Crystal, Space group, Theory, E_b (hydrogenic donor) [meV], Effective donor Bohr radius a_D [Å], Static relative permittivity ε_r screening a point charge
SrGa₂Te₄, "Cccm, #66", r²SCAN+rVV10, 23.6, 25.3, 12.1
ZnBe₂Te₃, "Cc, #9", r²SCAN+rVV10, 84.3, 9.1, 9.0